Calculated properties

According to PBEsol ΔSCF on r2SCAN+rVV10 geometries, a surface Ru atom (bonded to 9 Ru, and to Si of the adsorbate; level with the adsorbate-free surface's top heavy atom; one of 3 alike) beside the adsorbed product of the step SiH2Cl* → SiH2* + Cl* (earlier: SiH2Cl2 dissociates at its bond to Cl) on bare Ru(0001) (coverage 0.99 per nm²) (remark: its lab check passed, but had no case like this; two H had left the Si atom beforehand, which the equation doesn't show; the product may have lower forms) has a Ru 3d5/2 core-electron binding energy (CEBE) from EF on a scale anchored to one measured line of 279.63 eV and a Ru 3d5/2 binding energy shift relative to the substrate peak of -0.37 eV.
According to r2SCAN ΔSCF on r2SCAN+rVV10 geometries, a surface Ru atom (bonded to 6 Al and 4 Ru, and to O and C of the adsorbate; 0.1 Å above the adsorbate-free surface's top heavy atom; one of 2 alike) beside intact adsorbed CoCp(CO)2 on clean RuAl(110) (surface coverage 1.00 nm⁻²) (remark: its lab check passed, but had no case like this; its calibration, in a metal, may not carry over) has a Ru 3d5/2 core-electron binding energy (CEBE) from EF on a scale anchored to one measured line of 278.88 eV.